First-principles data

Compound	Space group	Theory	E above hull [meV atom⁻¹]	Cohesive energy (E_coh) [eV/atom]	D_calc [g/cc]
C5H3NOS	P21/c	r2SCAN+rVV10	338	5.14	1.56